Simulation summary

Formula & System & Method & Remark & Vertical detachment energy of the anion [eV] \\
\hline
gaseous MoCp(NO) & name: (cyclopentadienyl)(nitrosyl)molybdenum & CCSD(T)//ωB97X-D3(BJ) & not checked against measurements & 1.85 \\
gaseous PdF(acac) & name: (acetylacetonato)fluoropalladium & B2GP-PLYP-D3(BJ)//ωB97X-D3(BJ) & not checked against measurements; spin-contaminated & 3.29 \\